Calculations on interstitial F at the Σ9 (221)[1-10] symmetric tilt grain boundary in CsCl-type NiAl (1.35 solute atoms per nm²) with r²SCAN (remark: not checked against measurements; a lower structure may exist) yield an E_seg at the most stable site vs. the same site type in bulk NiAl (negative if bound) of -2.27 eV.